Computed values

ZrTaAlC in P$\bar{6}$m2, no. 187 | LAK (remark: doubtful: it includes the strain energy of another functional's geometry) | heat of formation -0.66 eV atom⁻¹
Mn$_2$CuGe in P4/mmm, no. 123 | MACE-MPA-0 (machine-learned potential) | heat of formation -0.04 eV atom⁻¹
TiTa$_4$NbC$_6$ in P3m1, no. 156 | HSE06 (remark: doubtful: it includes the strain energy of another functional's geometry) | heat of formation -0.80 eV atom⁻¹
Bi$_{12}$SnO$_{20}$ in I23, no. 197 | HSE06 | heat of formation -1.15 eV atom⁻¹